Ga at an interstitial site (Ga_{i}) in trimolybdenum silicide (Mo3Si) in Pm-3n was studied in r2SCAN meta-GGA (remark: not checked against measurements), where its solution energy (against bulk Ga) equals 6.24 eV.